DFT results

GaCd$_2$CuS$_4$ [I$\bar{4}$2m] ((100) plane strained biaxially by -3.6%, remaining dimensions unchanged) was studied in HSE06 hybrid DFT, where its calculated E$_g$ (direct) equals 2.028 eV.